1. Mn3ZnTe4 (space group P-43m, No. 215): PET-OMat-S (machine-learned potential) v_L (polycrystal) 3.472 km s⁻¹, speed of sound (shear waves, polycrystal) 1.670 km s⁻¹, elastic Debye temperature θ_D 176.7 K
2. SiGe5N8 (space group I-4, No. 82), (001)-plane biaxial strain: +0.75%: PBEsol lattice constant a 6.848 angstrom, c-axis lattice parameter 6.684 angstrom, crystallographic density D_x 5.332 g/cm³, mean NN distance 1.817 angstrom, minimum first-shell distance around Ge 1.845 angstrom, d_max from Ge to its first coordination shell 1.877 angstrom